Q: What does PBE0-D3(BJ)//ωB97X-D3(BJ) give for the gas-phase dissociative electron attachment e⁻ + GeCl2(OH) → GeCl2⁻ + OH (remark: not checked against measurements)?
A: The 0 K thermochemical limit for the reaction is 0.71 eV.

Task: estimate the RPBE//rev-vdW-DF2 result for MoCl₄ on CH₃-precovered Mo(110) (7.1 CH₃/nm²) (in-plane cell area 1.12 nm²) (remark: the same calculation in rev-vdW-DF2 missed its lab check on clean surfaces).
Answer: surface binding energy of the adsorbate, E_b (negative if bound) 0.62 eV

Q: What does rev-vdW-DF2 give for the band of the bend of GeH bonded to three Ge (4 modes per cell) at the reacting site before the step SiH3* → SiH* + H2(g) (at two bonded surface atoms (Ge-SiH3 and Ge-H)) on Ge(110) with adsorbed H covering the rest of the surface (in-plane cell area of 1.4 nm²)?
A: The intensity-weighted average harmonic wavenumber is 534 1/cm.

Task: estimate the r2SCAN ΔSCF on r2SCAN+rVV10 geometries result for a C atom (in CO2; bonded to 2 O, and to Si of the surface) of reacted CO2 (inserted into a surface Si-Si bond) on 2×1-reconstructed Si(100) slab with both atoms of every dimer singly H-terminated (adsorbate coverage of 0.85 per nm²) (remark: other products may be lower; less sure, as electrons probably drifted into a level that the hole pulls down).
Answer: E_B(C 1s) (adsorbate-free surface E_vac = 0, calibrated to one experimental line) 292.11 eV

Task: estimate the B2GP-PLYP-D3(BJ)//ωB97X-D3(BJ) result for the gas-phase dissociation CoCp2 → CoCp + Cp (remark: not checked against measurements; a ground state's spin is unsure).
Answer: bond dissociation energy (BDE) at 0 K 3.66 eV

Q: What does ωB97X-D3(BJ) give for gaseous BCl2(O2CH)⁺ (doublet, cation of: dichloro(formato)borane)?
A: The E_ZPE is 0.850 eV, the lowest harmonic vibrational frequency is 106 1/cm and the highest harmonic vibrational frequency is 3125 1/cm.

Q: What does rev-vdW-DF2//r2SCAN+rVV10 give for MoCl5 adsorbed on a full inhibitor layer of acetic acid (bound by AcOH + OH* → C2H3O2* + H2O; 5.7 per nm²), less one molecule per cell, on model of the native oxide film on cobalt, wurtzite CoO(0001) with bridging OH at a surface density of 5.7 nm⁻² (A = 1.40 nm² per cell) (remark: not checked against measurements; it binds more strongly between the inhibitors; this method nearly closes the oxide's gap)?
A: The molecular adsorption energy (negative if bound) is -1.23 eV.

Task: estimate the DFT (r2SCAN) result for an O atom (bonded to 2 Ga and 1 Zn; 3.73 Å from the defect) at interstitial H (charge -1; as H on metal; nearest metals Ga at 1.8 Å, Zn at 1.8 Å, Zn at 2.0 Å, Ga at 2.7 Å and In at 3.5 Å) in amorphous InGaZnO4 (cooled at 270 K/ps) (remark: not checked against measurements; a learned potential made the glass; usually not the lowest form at this charge; without the cell's charged background, about 0.2 eV higher per unit of positive charge; with the core hole its sign may differ).
Answer: O 1s binding energy shift without final-state effects, relative to the O average in the defect-free film -0.41 eV and initial-state O 1s core-level binding energy shift relative to the same atom in the defect-free structure -0.10 eV

Q: What does PBEsol + Boltzmann transport with a constant mean free path give for tetragonal TaMo₂B₂ in #127 (cell and coordinates from the r²SCAN meta-GGA) (remark: the same calculation in r2SCAN missed its lab check)?
A: The ordinary R_H (B ∥ a, B → 0, 295 K) is -1.76 ×10⁻¹⁰ m³/C, the ordinary part of the weak-field Hall coefficient at 295 K for H//c (R_H < 0 if electron-like) is -1.91 ×10⁻¹⁰ m³/C and the ordinary Hall effect (OHE) coefficient averaged over orientations at 295 K (weak field, negative for electrons) is -1.81 ×10⁻¹⁰ m³/C.

Task: estimate the DFT (LDA) result for Pca2₁ ZrO₂ with 6.25% Ge on the cation sites ((111) film, +2% biaxial strain, Zr₃₀Ge₂O₆₄ SQS cell, single domain, axis 1 = long axis, axis 3 ∥ P (fluorite reference)) (remark: not checked against measurements).
Answer: stiffness matrix element C11 292 GPa, stiffness matrix element C22 364 GPa, stiffness matrix element C33 375 GPa, stiffness matrix element C23 128 GPa, stiffness matrix element C13 95 GPa and stiffness matrix element C12 114 GPa

Q: What does harmonic transition-state theory on RPBE//rev-vdW-DF2 give for MoCl₅* + SiI₃* → MoCl₄* + SiClI₃* on Mo₃Si(110) (Si termination)?
A: The log10 of the forward rate constant in site⁻¹ s⁻¹ at 200 °C and unit coverages is 1.5, the log10 of the forward rate constant in site⁻¹ s⁻¹ at 300 °C and unit coverages is 3.5, the log10 of the forward rate constant in site⁻¹ s⁻¹ at 400 °C and unit coverages is 4.8 and the log10 k_b (s⁻¹ per site, unit coverages) at 300 °C is 3.6.

Q: What does CCSD(T)//ωB97X-D3(BJ) give for the polar dissociation of an isolated TiF₂Cl molecule to TiF₂⁺ and Cl⁻ by electron impact (remark: not checked against measurements)?
A: The 0 K thermochemical limit for the reaction is 9.24 eV.

Task: estimate the ωB97M-V//ωB97X-D3(BJ) result for gaseous Ni(dmap) (name: (1-dimethylamino-2-propoxo)nickel).
Answer: Ni 3d contribution to the hole orbital after ionisation without geometry relaxation 75 %, O 2p contribution to the hole orbital after ionisation without geometry relaxation 19 % and root-mean-square radius of the orbital emptied on vertical ionisation 1.2 Å

Q: What does DFT (r2SCAN) give for an O atom (bonded to 3 In and 1 Ga; 3.95 Å from the defect) at interstitial H (charge -1; as H on metal; nearest metals Ga at 1.7 Å, In at 2.0 Å, Ga at 3.3 Å, In at 3.3 Å and In at 3.4 Å) in In-Ga-O in the amorphous phase (In:Ga at. ratio 1:1) (remark: such values missed their lab check; a learned potential made the glass; usually not the lowest form at this charge)?
A: The ¹⁷O QCC (C_Q) is -3.18 MHz and the electric-field-gradient (EFG) asymmetry η is 0.48.

Task: estimate the r2SCAN ΔSCF on r2SCAN+rVV10 geometries result for a C atom (bonded to 3 H and O; one of 4 alike) of intact adsorbed Hf(OMe)4 on (111) surface of TiN with a full oxygen overlayer where the next nitrogen layer would lie and hydrogen on every third oxygen atom (adsorbate coverage of 1.08 per nm²) (remark: its lab check passed, but had no case like this; an idealized termination; the hole is probably overscreened in this small cell).
Answer: E_B(C 1s) (E_F = 0, calibrated to one experimental line) 287.65 eV

Q: What does transition-state theory on r2SCAN+rVV10 give for MoO2Cl2 adsorbed on bare W(110) (1.13 nm² cell) (remark: the adsorbed molecule has a nearly broken bond)?
A: The E_a(molecular desorption, 250 °C) in the Arrhenius rate law is 5.07 eV, the log10 of the pre-exponential for desorption of the adsorbed molecule without reaction, in s⁻¹, at 250 °C is 18.1, the base-10 logarithm of the rate constant for desorption of the intact molecule in s⁻¹ at 150 °C is -42.4, the base-10 logarithm of the rate constant for desorption of the intact molecule in s⁻¹ at 250 °C is -30.8, the base-10 logarithm of the rate constant for desorption of the intact molecule in s⁻¹ at 350 °C is -23.0 and the base-10 logarithm of the rate constant for desorption of the intact molecule in s⁻¹ at 450 °C is -17.4.

Q: What does DFT (r2SCAN) give for the hydrogen-carbon pair (Hᵢ–C_O) in corundum (alumina) (charge +1, C1 symmetry, local vibrational mode: the 2nd highest of 3, a bend or wag of H across its bond to C)?
A: The harmonic frequency ω is 1238 1/cm and the harmonic wavenumber with deuterium substituted for the hydrogen atom of the defect is 920 1/cm.

Task: estimate the PBEsol + Boltzmann transport with a constant mean free path result for Heusler Au₂ZrIn (cell and coordinates from the r²SCAN meta-GGA) (remark: the same calculation in r2SCAN missed its lab check).
Answer: ordinary R_H (295 K, B → 0) -4.43 ×10⁻¹⁰ m³/C

Q: What does ωB97M-V/SMD//B3LYP-D4 give for the Si-Si bond oxidation step with HO₂⁻(aq) for SiHF-Si on a (100)-like edge of a ten-atom cage cluster cut from bulk Si and terminated with H (with 3 extra water molecules treated explicitly, 1 mol L⁻¹ etchant, oxidation via a multistep mechanism) (remark: this method missed its lab check)?
A: The free energy of activation ΔG_act (25 °C, max. rise from reactants or any prior minimum) is 29.0 kJ mol⁻¹ and the log10(k_Eyring/s⁻¹) per bond at 25 °C with 1 mol/L etchant is 7.7.

Q: What does DFT (r2SCAN) give for an O atom (bonded to 1 In and 2 Ga; 3.69 Å from the defect) at interstitial H (charge -1; as a hydroxyl; nearest metals Ga at 2.4 Å, In at 2.6 Å, Zn at 2.9 Å, Ga at 3.1 Å and Ga at 3.3 Å) in a-In–Ga–Zn–O with cation ratio In:Ga:Zn = 1:1:2 (remark: not checked against measurements; a learned potential made the glass; metals trap two of the electrons, and in HSE06 such forms are almost never as stable as charge +1; includes a lasting rearrangement of the glass; without the cell's charged background, about 0.2 eV higher per unit of positive charge; with the core hole its sign may differ)?
A: The O 1s binding energy shift without final-state effects, relative to the O average in the defect-free film is 0.14 eV and the initial-state O 1s core-level binding energy shift relative to the same atom in the defect-free structure is -0.02 eV.

Task: estimate the harmonic transition-state theory on rev-vdW-DF2 result for the reaction 2 NH* → NH2* + N* on Mo/N-terminated β-Mo2N(001) (remark: this method missed its lab check on barriers; a much lower path may exist).
Answer: log10 of the forward rate constant in site⁻¹ s⁻¹ at 200 °C and unit coverages -9.7, log10 of the forward rate constant in site⁻¹ s⁻¹ at 300 °C and unit coverages -5.7, log10 of the forward rate constant in site⁻¹ s⁻¹ at 400 °C and unit coverages -3.0 and log10 k_b (s⁻¹ per site, unit coverages) at 300 °C -3.6

Task: estimate the PBEsol on HSE06 geometries result for a substitutional lanthanum impurity at the zirconium site (LaZr) in monoclinic HfZrO₄ (HZO) in #7 (polar orthorhombic phase, Hf and Zr in alternate (001) planes, charge +1, spin 1, about C1 symmetry, nucleus: O with 1 Zr at 2.02 Å, 1 Hf at 2.13 Å, 1 O at 2.31 Å and 1 La at 2.51 Å, 2.31 Å from the atom with the most spin) (remark: a lower, rearranged state exists; the defect's images may have set the spin's place).
Answer: ¹⁷O isotropic hyperfine coupling constant -13.2 MHz, anisotropic part b of the ¹⁷O hyperfine interaction (A∥ = a_iso + 2b) -25.5 MHz, C_Q(¹⁷O) -5.03 MHz and N↑ − N↓ in the atom's Voronoi cell 0.333 electrons

Task: estimate the transition-state theory on r2SCAN+rVV10 result for HfCl4 adsorbed on a full inhibitor layer of trimethoxy(propyl)silane (bound by Si(nPr)(OMe)3 → SiC6H15O3* + ½ H2; 1.9 per nm²) on bare Ru(0001) (1.57 nm² cell, gas at 10 Pa) (remark: not checked against measurements; with estimated vibrations).
Answer: lg θ_eq for molecular adsorption at 250 °C, with no reactions considered -4.6

Task: estimate the harmonic transition-state theory on r2SCAN+rVV10//rev-vdW-DF2 result for F loss from SiF₄* to give SiF₃* and F* on the Si-terminated (112) facet of tetragonal-phase MoSi₂ already covered by 14.5 F adatoms per nm² (in-plane cell area 1.24 nm²) (remark: the same calculation in rev-vdW-DF2 missed its lab check on clean surfaces' barriers; the surface itself rearranges; the layer rearranges into a higher form than its reference, and a lower one may exist; an adsorbed state may be short-lived; the layer has a lower arrangement that the search missed; counts from the reactant's rearranged layer; the top may be too high, as its layer is in a higher form than the reactant's; may include a further rebuilding of the surface; only an estimate, as no saddle converged).
Answer: log10 k_b (s⁻¹ per site, unit coverages) at 300 °C -8.4

Task: estimate the PBE0-D3(BJ)//ωB97X-D3(BJ) result for the encounter complex in the gas-phase protolytic reaction of HfF₄ with HCOOH yielding Hf(HCOO)F₃ and HF (in the singlet electronic state) (remark: not checked against measurements).
Answer: enthalpy minus the summed enthalpies of the isolated reactants, all at 298 K -92.7 kJ mol⁻¹

Task: estimate the DFT-PBEsol result for BaTiO₃ (perovskite, 8 f.u. cell, 1 Mg in place of Ba) (fully relaxed, space group P4mm, pseudocubic a ≤ b ≤ c, single-domain response at constant strain, 0 K) (remark: the same calculation in r2SCAN+rVV10 missed its lab check; the cell is polar, so this may be a frozen ferroelectric's response).
Answer: large-signal permittivity along b over ±1 MV/cm 122, induced dielectric polarization P_ind (E ∥ b, 1 MV/cm) 10.75 μC/cm² and stored energy density at 1 MV/cm along the b axis 4.58 J/cm³

Task: estimate the DFT-PBEsol result for the Σ37 (610)[001] symmetric tilt grain boundary in fcc Rh (remark: the same calculation in r2SCAN missed its lab check).
Answer: GBE (grain boundary energy) 1.714 J m-2

Task: estimate the transition-state theory on r2SCAN+rVV10 (no better than guessing on published processes) result for the initial uptake of tricarbonyl(trimethylenemethane)ruthenium after the inhibitor 3-hexyne (100 Pa; a full layer wherever it stays) on clean Ru(0001) vs. SiOCH modelled as methylated a-SiO₂ with 2.8 Si-CH₃/nm² and 1.4 OH/nm² (precursor partial pressure 10 Pa) (remark: this method missed its lab check on sticking probabilities; first steps on ideal surfaces, not a film's selectivity; one patch of a glass that a learned potential made; the slab may have a lower form; this approach missed its lab check on selectivity; uptake on Ru(0001) is rough; uptake on SiOCH may be too low).
Answer: log10 of the ratio of the uptake rate on Ru(0001) to that on SiOCH at 150 °C -11.0

Task: estimate the harmonic transition-state theory on rev-vdW-DF2 result for the reaction Ni(cyclo[C(CHCH3)CHCHCHCH])* → Ni* + cyclo[C(CHCH3)CHCHCHCH]* on Al/Ni-terminated NiAl(110) precovered with 2.1 I per nm² (in-plane cell area 0.94 nm²) (remark: this method missed its lab check on clean surfaces' barriers; only an estimate, as no saddle converged).
Answer: base-10 logarithm of the forward reaction rate constant in s⁻¹ at 200 °C -4.6, base-10 logarithm of the forward reaction rate constant in s⁻¹ at 300 °C -1.6, base-10 logarithm of the forward reaction rate constant in s⁻¹ at 400 °C 0.5 and log10 k_b (s⁻¹ per site, unit coverages) at 300 °C 4.2

Task: estimate the rev-vdW-DF2 result for the reaction Zr(N(CH3)2)* + H* → Zr* + HN(CH3)2* on Si-terminated ZrSi2(021) (axes c < a < b) (remark: this method missed its lab check).
Answer: transition-state energy relative to the separately adsorbed reactants 2.15 eV

Q: What does CCSD(T)//ωB97X-D3(BJ) give for the gas-phase dissociation InMeI2 → InI2 + CH3 (remark: not checked against measurements)?
A: The bond dissociation energy (BDE) at 0 K is 2.52 eV.

Q: What does DFT (r2SCAN) give for monolayer NbOBr₂ in the NbOI₂ structure (ε_xx = ε_yy = +1%, non-polar configuration with a and b of the polar phase) (remark: not checked against measurements)?
A: The ΔE relative to the polar phase is 104.97 meV per 8-atom cell.